Simulation summary

r²SCAN+rVV10 predicts that F-43m InP(111)A on P-6m2 InSe(0001), fit 2 has a work of separation of 0.385 J m-2, a smallest cross-interface atomic separation of 3.09 Å and an interface dipole of -0.169 eV. r²SCAN+rVV10 predicts that Imma MgB7(001) on Fm-3m ZrO2(111) has a work of separation of 1.95 J m-2, a smallest cross-interface atomic separation of 1.43 Å and an interface dipole of -0.102 eV. r²SCAN+rVV10 gives Fm-3m Au(111) on R-3m NaInS2(10-14) (remark: this method failed a lab check: work of separation) a work of separation of 0.695 J m-2. r²SCAN+rVV10 gives an orthorhombic CsO (011)/rhombohedral Al2O3 (0001) junction a work of separation of 1.26 J m-2, a smallest cross-interface atomic separation of 1.79 Å and an interface dipole of -2.32 eV. r²SCAN+rVV10 gives Fm-3m Cu(100) on P42/mnm SnO2(100) (remark: this method failed a lab check: work of separation) a work of separation of 1.41 J m-2. r²SCAN+rVV10 predicts that Pnma MoO3(100) on R-3m KPrO2(0001), fit 2 has a work of separation of 0.723 J m-2, a smallest cross-interface atomic separation of 2.66 Å and an interface dipole of 5.05 eV. r²SCAN+rVV10 gives a fcc Cu (111)/orthorhombic BaB2Se6 (001) junction (remark: this method failed a lab check: work of separation) a work of separation of 1.00 J m-2. r²SCAN+rVV10 predicts that P21/m TaSe3(10-1) on Fm-3m Ir(111) has a work of separation of 1.07 J m-2, a smallest cross-interface atomic separation of 2.35 Å and a ΔΦ (film relative to the substrate) of -0.363 eV. r²SCAN+rVV10 predicts that a trigonal Sb2Te (0001)/hexagonal MoS2 (0001) junction (remark: this method failed a lab check: work of separation) has a work of separation of 0.284 J m-2. r²SCAN+rVV10 gives R-3m LiPb(10-11) on Cm InGa3N4(010) [wurtzite (11-20)] (remark: this method failed a lab check: work of separation) a work of separation of 1.47 J m-2. r²SCAN+rVV10 predicts that Fm-3m BaO(100) on F-43m BeSe(110) has a work of separation of 0.256 J m-2, a smallest cross-interface atomic separation of 3.45 Å and an interface dipole of -0.360 eV. r²SCAN+rVV10 predicts that Fm-3m Pd(110) on P4/mbm Nb3B2(110) has a work of separation of 4.97 J m-2, a smallest cross-interface atomic separation of 2.53 Å and a ΔΦ (film relative to the substrate) of 0.0665 eV.